DFT results

Crystal  Space group  Functional  Result
Ac2B4O9  P-1  r²SCAN  nearest neighbours (B–O) 1.37 Å; nearest neighbours (Ac–O) 2.47 Å
LiTi2O4  P2/m  r²SCAN+U  nearest neighbours (Ti–O) 1.97 Å; nearest neighbours (Li–O) 1.99 Å